First-principles data

## ordered Sn<sub>0.5</sub>Si<sub>0.5</sub>C (#115), in the GeSiC<sub>2</sub> lattice
r2SCAN+rVV10 results
theoretical band gap: 1.37 eV

## Rh<sub>3</sub>Pd (#221)
GGA-PBEsol results
remark: doubtful
mean Fermi velocity: 3.141 10⁵ m/s

## TiNbN2 (P4/mmm)
WC results
remark: doubtful: it includes the strain energy of another functional's geometry
energy relative to the Pmm2 structure: -107.7 meV/atom

## L12 FeNi<sub>3</sub>, +1% uniaxial strain parallel to [001]
DFT-LDA results
density: 9.359 g/cm³
mean distance to the nearest neighbour: 2.430 Å
shortest distance from Ni to its first shell of neighbours: 2.430 Å
longest distance from Ni to its first shell of neighbours: 2.447 Å
mean transverse strain: -0.350 %

## tetragonal TiPbO<sub>3</sub> (#99), ε<sub>biax</sub> = +1.2% in the (100) plane
MS2 results
remark: doubtful: it includes the strain energy of another functional's geometry
energy relative to the unstrained cell: 0.864 meV/atom

## Cu<sub>2</sub>La (#191)
GGA-PBE results
density of states within about 0.2 eV of the Fermi level: 0.630 states/eV per atom
mean Fermi velocity: 5.324 10⁵ m/s

## GaAgS<sub>2</sub> (#156)
r2SCAN+D3(BJ) results
density: 4.468 g/cm³
mean distance to the nearest neighbour: 2.332 Å
lattice constant a: 3.808 Å
lattice constant c: 14.30 Å
mean distance from the Ag site to its 4 nearest neighbours: 2.548 Å
experimental value: GaAgS2 (chalcopyrite, I-42d): density 4.72 g/cm³ (X-ray)

## ordered WS<sub>0.75</sub>Se<sub>1.25</sub> (#156), (0001) in-plane biaxial strain of +2%, no out-of-plane cell relaxation
PET-OMat-S+D3(BJ) (machine-learned potential) results
energy relative to the unstrained cell: 11.62 meV/atom
mean in-plane stress, positive in tension: 4.699 GPa

## HfGe<sub>2</sub>SiO<sub>8</sub> (#21)
GGA-PBE results
density: 5.980 g/cm³
mean distance to the nearest neighbour: 1.876 Å
lattice constant a: 5.304 Å
lattice constant b: 9.416 Å
lattice constant c: 5.336 Å
mean distance from the Si site to its 6 nearest neighbours: 1.827 Å

## TaTi (#65)
PET-OMAD-S (machine-learned potential) results
volume: 17.0 Å³ per atom

## ordered ZrS<sub>0.5</sub>Se<sub>1.5</sub> (#5)
GGA-PBE results
mean electron effective mass: 0.98 electron masses

## CoIrRuW (#47), +1.5% uniaxial strain parallel to [100]
GGA-PBEsol results
remark: without LO-TO splitting
highest zone-center phonon frequency: 220 cm⁻¹

## ordered Ge<sub>0.5</sub>Si<sub>2.5</sub>N<sub>4</sub> (#82)
GGA-PBEsol results
volume: 9.9 Å³ per atom

## NbWS4 (Cm), -4.5% uniaxial strain along [010]
rev-vdW-DF2 results
density of states within about 0.2 eV of the Fermi level: 0.522 states/eV per atom
energy relative to the unstrained cell: 26.36 meV/atom
uniaxial stress, positive in tension: -10.36 GPa

## Co<sub>8</sub>NbTa<sub>2</sub>Ti (#160), +1.6% strain along [0001], no Poisson relaxation
GGA-PBEsol results
mean distance to the nearest neighbour: 2.459 Å
shortest distance from Co to its first shell of neighbours: 2.315 Å
longest distance from Co to its first shell of neighbours: 2.378 Å

## BiPF10 (P-1), +3% biaxial strain in the (010) plane
PBE+D3(BJ) results
lattice constant a: 5.344 Å
lattice constant b: 5.353 Å
lattice constant c: 7.593 Å
density: 3.777 g/cm³
mean distance to the nearest neighbour: 1.790 Å
shortest distance from Bi to its first shell of neighbours: 1.987 Å

## W2TaSi6 (Fmmm)
LAK results
density of states within about 0.2 eV of the Fermi level: 0.243 states/eV per atom

## AlBAs<sub>2</sub> (#156), in the GaBAs<sub>2</sub> lattice
r²SCAN results
theoretical band gap: 0.43 eV

## Rb<sub>2</sub>GeSe<sub>3</sub> (#12), ε<sub>biax</sub> = -1.5% in the (001) plane
GGA-PBE results
theoretical band gap: 1.44 eV

## Pb<sub>3</sub>SO<sub>6</sub>, nanosheet
DFT-LDA results
ionization potential: 6.09 eV

## ordered Sn<sub>0.5</sub>Si<sub>0.5</sub>O<sub>2</sub> (#3)
SevenNet-l3i5+D3(BJ) (machine-learned potential) results
remark: without LO-TO splitting
highest zone-center phonon frequency: 1028 cm⁻¹

## Pd<sub>2</sub>Ru<sub>3</sub>Ge<sub>2</sub>Si<sub>3</sub> (#65)
r2SCAN+D3(BJ) results
volume: 13.3 Å³ per atom

## C15 Ir<sub>2</sub>Sc (#227), ε<sub>biax</sub> = +1.6% in the (110) plane
GGA-PBE results
density: 13.77 g/cm³
mean distance to the nearest neighbour: 2.760 Å
shortest distance from Ir to its first shell of neighbours: 2.586 Å
longest distance from Ir to its first shell of neighbours: 2.660 Å
strain normal to the (110) plane: -1.228 %

## ordered Sn<sub>0.2</sub>Ge<sub>0.8</sub>Te (#8), -1.2% uniaxial strain parallel to [100]
GGA-PBEsol results
lattice constant a: 7.350 Å
lattice constant b: 4.212 Å
density: 6.461 g/cm³
shortest distance from Te to its first shell of neighbours: 2.834 Å